First-principles data

Crystal; Symmetry; Method; Density of states within about 0.4 eV of the Fermi level [states/eV per atom]
Hf₂TiNbSi₈; Pm, #6; HSE06 hybrid DFT; 0.283
Hf₃C₂Sb; P6₃/mmc, #194; MS0; 0.324